Calculated properties

* EtSH adsorbed on α-cristobalite SiO2(101) with 4.9 Si-CH3 per nm², molecularly adsorbed at 0.61 per nm²: r2SCAN+rVV10 energy cost of deforming the surface to its adsorbed geometry 0.02 eV, adsorbate distortion energy 0.00 eV, adsorbate-surface interaction energy E_int at the adsorbed geometry -0.35 eV, nonlocal correlation contribution to the adsorption energy (dispersion) -0.21 eV